First-principles data

| compound | method | shortest interatomic distance to Re at the equilibrium adsorption site (lowest in energy) [angstrom] | adatom z coordinate at its ground-state site, with the clean surface's topmost atom at z = 0 [angstrom] | Bader charge at the lowest-energy site [e] | abs(ms) of the adatom from Hirshfeld partitioning, lowest-energy adsorption site [Bohr magnetons] | ΔE(hcp − fcc) [eV] |
|---|---|---|---|---|---|---|
| a single B adatom on Re(0001) | r²SCAN+rVV10 | 2.08 | 1.33 | -0.38 | 0.00 | 0.377 |